Ba6IrPtBi in P312 by r²SCAN+rVV10 -> crystal density 5.26 g/cm3, decomposition energy (negative if stable) 148 meV atom⁻¹, energy of cohesion 3.80 eV/atom, DOS at the Fermi level 0.81 per eV per atom
In2Sb3O10 in P-421m by DFT-PBEsol -> net magnetic moment μ 0.00 μB/atom
HgGaAlSiAs4 in Pc, (230) slab by DFT-r2SCAN -> surface energy γ 0.54 J m-2
AuAlGeTe4 in I-4 by HSE06+D3 -> calculated energy band gap 0.87 eV
HgZn3Se2S2 in Fmm2 by DFT-HSE06 -> formation energy from the elements -0.75 eV/atom
CsCuPTeSe2 in P21/c by DFT-HSE06 -> aa component of the lattice thermal conductivity tensor at room temperature (phonon Boltzmann equation, DFT-HSE06) 0.37 W m⁻¹ K⁻¹, lattice thermal conductivity along the b axis at room temperature from the Boltzmann transport equation with HSE06 0.30 W m⁻¹ K⁻¹, κ_L,c (300 K, BTE, HSE06) 0.58 W m⁻¹ K⁻¹, phonon MFP at 50% of cumulative κ_L at room temperature from the HSE06 Boltzmann transport equation 10.4 nm, mean phonon thermal conductivity κ_ph at room temperature for isotopically pure material (Boltzmann transport, HSE06) 0.36 W m⁻¹ K⁻¹, HSE06-BTE ratio of four-phonon to total scattering for heat-conducting modes at room temperature 19.0 %
V2CrGa in F-43m by DFT-r2SCAN -> bulk modulus 120 GPa
TlAgTe2 in I-42d by r²SCAN+rVV10 -> bulk modulus 41 GPa